Calculated properties

Measurements on K3Sb (Fm-3m) find a density of 2.59 g/cm³ (cubic, X-ray density).
Q: What does r2SCAN+rVV10 give for cubic potassium antimonide?
A: The crystal density is 2.70 g/cc, the signed distance to the hull of all other phases (positive above) is -65 meV per atom and the E_coh per atom is 1.94 eV atom⁻¹.